Computed values

When an O atom (bonded to 4 In; 3.72 Å from the defect) at interstitial H (charge -1; as a hydroxyl; nearest metals Ga at 2.4 Å, Zn at 2.5 Å, Ga at 2.8 Å, Ga at 2.9 Å and In at 3.0 Å) in a-InGaZnO (In:Ga:Zn = 4:2:3) is calculated with LAK on r2SCAN geometries (remark: such values missed their lab check; a learned potential made the glass; it may ionize in a larger cell; metals trap two of the electrons, and in HSE06 such forms are almost never as stable as charge +1; includes a lasting rearrangement of the glass; the sign means little, as η is near 1), the electric quadrupole coupling constant C_Q of the O-17 nucleus is -1.70 MHz. When the gas-phase dissociation Ni(MeCp)F⁺ → NiF⁺ + MeCp is calculated with ωB97M-V//ωB97X-D3(BJ) (remark: not checked against measurements; spin-contaminated), the dissociation energy (T = 0 K) is 4.40 eV. When the gas-phase reaction TiEt4 → TiEt3 + Et is calculated with a collision-limit estimate on CCSD(T)//PBE0-D3(BJ) (remark: not checked against measurements), the upper-limit estimate of log10(k∞ / s⁻¹) at T = 200 °C is -9.4, the upper-limit estimate of log10(k∞ / s⁻¹) at T = 300 °C is -4.4 and the upper-limit estimate of log10(k∞ / s⁻¹) at T = 400 °C is -0.9. When the reaction O-H* + Ru(EtCp)(dmpd) → O-Ru(dmpd)* + EtCpH (Ru(EtCp)(dmpd) = (2,4-dimethylpentadienyl)(ethylcyclopentadienyl)ruthenium) on a-Al2O3 (7.2 OH/nm²) (1.11 nm² cell, gas at 10 Pa) is calculated with transition-state theory on optB88-vdW//r2SCAN+rVV10 (remark: r2SCAN+rVV10 missed its lab check on sticking probabilities; crowded by its periodic images; one patch of a glass that a learned potential made; the slab has a lower form; with estimated vibrations), the lg(r_net / s⁻¹) per site, competing pathways excluded, T = 150 °C is -15.6, the lg(r_net / s⁻¹) per site, competing pathways excluded, T = 250 °C is -11.4, the lg(r_net / s⁻¹) per site, competing pathways excluded, T = 350 °C is -9.6 and the lg(r_net / s⁻¹) per site, competing pathways excluded, T = 450 °C is -8.2. When pseudomorphic Ag on a WS2 monolayer is calculated with r2SCAN+rVV10 (remark: this method missed its lab check on wetting), the layer 1 addition energy per atom, relative to the equilibrium bulk metal (negative: wets) is 0.99 eV, the film growth energy per atom for monolayer 2, referenced to the relaxed bulk metal is 0.16 eV, the film growth energy per atom for monolayer 3, referenced to the relaxed bulk metal is 0.04 eV, the surface energy change Δγ at 1 ML, with the film metal referenced to its bulk is 1.82 J m⁻² and the adsorption energy per atom of the first monolayer, free-atom reference (positive = exothermic) is 2.18 eV. When vacancy-mediated migration of Mo in AlTi2C (space group P6_3/mmc) (on Al's site, paired with a vacancy of Al) is calculated with PBEsol on r2SCAN geometries (remark: not checked against measurements), the binding energy of the solute–vacancy pair (positive values mean binding) is 0.13 eV. We ran rev-vdW-DF2 on SiCl3CH3 adsorbed on the Si-terminated CoSi2(111) surface (remark: this method missed its lab check) and found that its adsorption energy, with more negative values meaning stronger binding is -0.41 eV and its energy of formation from CH4(g), SiH4(g), HCl(g) and H2(g) is -2.79 eV. When the Al atom occupying an interfacial Si site in the CoSi2(111)/3C-SiC(111) coincidence structure (both slabs Si-terminated) (one solute atom per 1.10 nm², matched at 9:13 surface cells, rotated by 13.9°, SiC strained by 1.5% and 1.5%) is calculated with r2SCAN (remark: not checked against measurements; an idealized interface, with no sites tried inside the SiC), the E_seg,min (from a substitutional site in bulk CoSi2, negative if bound) is -0.37 eV. We ran rev-vdW-DF2 on the reaction Ir(EtCp)* + O* → Ir(cyclo[C(CHCH3)CHCHCHCH])* + OH* on Ir(211) (remark: this method missed its lab check) and found that its reaction barrier referenced to the separately adsorbed reactants is 1.23 eV. We ran r2SCAN on Al on Ti's site in a stack of amorphous HfO2 between TiN(001) electrodes (in the electrode's outer plane at interface 1, at a site bonded to 5 N + 1 O, 8.6×10¹³ per cm²) (remark: one site in one model; only its sign was checked against measurements) and found that its shift in electron barrier height (positive if the EWF increases) is -0.03 eV. When one Li atom on suspended graphene containing a single C vacancy is calculated with r2SCAN+rVV10 (remark: this method missed its lab check), the adsorption energy at the most stable site, relative to the isolated atom (positive = bound) is 2.74 eV, the energy of the transition state for crossing the sheet, with the free atom as zero is 0.03 eV, the energy at the most stable site relative to bulk Li is -1.12 eV, the ΔETS for passing through the sheet (ref. bulk Li) is 1.65 eV, the energy at the global minimum site vs. adatom on the pristine sheet is -1.36 eV and the energy at the top of the pass-through path measured from the adatom state on the pristine monolayer is 1.42 eV. We ran ωB97M-V//ωB97X-D3(BJ) on the gas-phase ligand-exchange reaction WCl6 + AlI3 → WCl5I + AlClI2 (remark: not checked against measurements) and found that its H(products) − H(reactants) at 298 K is 3.7 kJ mol⁻¹, its ΔG_rxn (100 °C, 1 bar) is -6.2 kJ mol⁻¹, its ΔG_rxn (200 °C, 1 bar) is -8.7 kJ mol⁻¹, its ΔG_rxn (300 °C, 1 bar) is -11.3 kJ mol⁻¹ and its ΔG_rxn (400 °C, 1 bar) is -13.9 kJ mol⁻¹.